Calculated properties

At the r2SCAN + T-matrix and Boltzmann transport level, B_i in Si (silicon) (-1 charge state, 1 × 10²⁰ defects per cm³, excluding phonon scattering by free carriers) (remark: this method missed its lab check on dopants that give free carriers; rough, as its electronic state depends on the k-points) shows a suppression of the phonon thermal conductivity at 300 K of 55 % and an excess thermal resistivity at 300 K of 7.5 m K/kW. At the r2SCAN on HSE06 geometries level, Ga_Al-Cl_O in corundum (alumina) (charge 0, spin 1/2, about C1 symmetry, nucleus: O with 3 Al at 1.81 to 1.91 Å, 2.47 Å from the atom with the most spin) (remark: this charge is never the stable one; in a test radical the isotropic part was over 25% off the all-electron value) shows an isotropic hyperfine parameter a for ¹⁷O of -18.1 MHz and a ¹⁷O anisotropic HFCC A_aniso (A∥ = A_iso + 2A_aniso) of -2.99 MHz.